Calculated properties

1. Mg$_3$Ag$_2$P$_2$S (P4/mmm): PBEsol enthalpy of formation -0.51 eV per atom
2. CsHgInF$_6$ (cesium mercury indium fluoride) (P312): r2SCAN average electron effective mass 0.75 m0
3. C$_2$N$_2$S$_2$Se (Pnma), (001) in-plane biaxial strain of +1.2%: r2SCAN+D3(BJ) directionally averaged hole effective mass (harmonic mean) 2.328 m0, E$_{strained}$ − E$_{unstrained}$ 0.285 meV/atom, average in-plane stress (tensile positive) 0.207 GPa
4. Zr2NbSnS8 (P2/m): r2SCAN+D3(BJ) B$_0$ 39 GPa
5. RhAlCu2 (Pmm2), -2% biaxial strain in the (001) plane: r2SCAN DOS within ~0.2 eV of E$_F$ 0.381 states/eV per atom, E$_{strained}$ − E$_{unstrained}$ 9.554 meV/atom, average in-plane stress (tensile positive) -5.941 GPa
6. Cu2CdS4 (I41/a): r2SCAN volume per atom 18.2 Å³/atom
7. La2Fe2SiGe3 (Cm): PET-OMat-S (machine-learned potential) G$_{VRH}$ 50.19 GPa, isotropic Young's modulus in the Voigt–Reuss–Hill (VRH) scheme 126.6 GPa, maximum phonon frequency at Γ (simulation cell) 365.9 cm⁻¹, energy relative to the ordered Pm structure 29.59 meV/atom, polycrystalline Poisson's ratio ν (Hill average) 0.262, v$_L$ (polycrystal) 4.757 km/s
8. ScTlTe$_2$O$_8$ (P$\bar{3}$m1): HSE06 crystal density 4.615 g/cc, mean NN distance 1.930 Å, a-axis lattice constant 5.797 Å, unit cell dimension c 7.820 Å, average Te-site bond length (4 nearest neighbors) 1.799 Å
9. MgHf$_3$N$_4$ (magnesium hafnium nitride) (Pm$\bar{3}$m): BLYP polycrystalline Poisson's ratio ν (Hill average) 0.213, v$_L$ (polycrystal) 6.444 km/s, aggregate shear-wave velocity V$_S$ 3.891 km/s, Debye temperature from elastic constants 563.8 K
10. EuNiCu2 (R3m): r2SCAN DOS within ~0.2 eV of E$_F$ 1.845 states/eV per atom, mean magnitude of the group velocity on the Fermi surface 1.343 10⁵ m/s, spin polarization around the Fermi energy 77.59 %, maximum local spin moment 6.494 Bohr magnetons
11. Ba$_6$MoWO$_{12}$ (barium molybdenum tungsten oxide) (R$\bar{3}$), (10$\bar{1}$0) in-plane biaxial strain of +1%: r2SCAN volume per atom 18.6 Å³/atom
12. 1T-platinum diselenide (P$\bar{3}$m1), uniaxial ε_[11$\bar{2}$0] = +1%, ε$_⊥$ = 0: r2SCAN+rVV10 DOS within ~0.2 eV of E$_F$ 0.160 states/eV per atom, mean magnitude of the group velocity on the Fermi surface 3.455 10⁵ m/s